Calculated properties

1. Li<sub>5</sub>ReN<sub>4</sub> (Pmmn), hole carriers: HSE06 + SOC Seebeck coefficient at 900 K and a carrier concentration of 1e+18 cm⁻³ 819 uV/K, Seebeck coefficient at 900 K and a carrier concentration of 1e+19 cm⁻³ 621 uV/K, Seebeck coefficient at 900 K and a carrier concentration of 1e+20 cm⁻³ 423 uV/K, Seebeck coefficient at 900 K and a carrier concentration of 1e+21 cm⁻³ 227 uV/K
2. BaAu<sub>2</sub>S<sub>2</sub> (I4<sub>1</sub>/amd): r²SCAN+rVV10 phonon cutoff frequency 362 cm^-1, highest longitudinal-optic mode frequency at the Brillouin zone centre 362 cm^-1, first moment of the normalized phonon density of states 150 cm^-1, Debye temperature Θ<sub>D</sub> based on the mean phonon frequency ⟨ω⟩ 287 K, widest gap in the phonon density of states 82 cm^-1, E<sub>ZPE</sub> 27.8 meV per atom
3. BaAgTeF (P4/nmm), barium 3d core state, reference: barium, in space group 229: r2SCAN VBM-referenced binding energy (BE) 780.19 eV, ΔBE -0.31 eV, initial-state shift -1.86 eV, screening correction to the initial-state core-level shift 1.56 eV
4. Na2Y2B2TeO10 (P21/c): r2SCAN (remark: without LO-TO splitting) top zone-centre optical mode 1377 cm^-1
5. TaSn2 (Fddd): r2SCAN (remark: without LO-TO splitting) top zone-centre optical mode 208 cm^-1
6. CuCo(PO<sub>4</sub>)<sub>2</sub> (P2<sub>1</sub>/m): r²SCAN+U and HSE06 frequency of the strongest IR mode 882 cm^-1, intensity of the strongest infrared line 3391 km/mol, summed IR intensity ΣI_IR 13565 km/mol, highest longitudinal-optic (LO) polar mode frequency 1209 cm^-1
7. Hf<sub>2</sub>N<sub>2</sub>S (P-3m1): r²SCAN + SOC undoped Seebeck coefficient α at 600 K (scattering rate ∝ DOS) 248 uV/K, undoped Seebeck coefficient α at 900 K (scattering rate ∝ DOS) 111 uV/K
8. Rb2PtC2 (P-3m1): r2SCAN averaged Rb self-IFC 30 N/m, averaged Pt self-IFC 218 N/m, averaged C self-IFC 508 N/m